Simulation summary

Task: estimate the r2SCAN meta-GGA result for Pd substituting for Cu at the (211) twin boundary in θ-CuAl2 (substituting for Cu 0.5 Å from the boundary plane, one solute atom per 0.74 nm²) (remark: not checked against measurements).
Answer: segregation energy from a substitutional site in bulk CuAl2 (negative if bound) -0.17 eV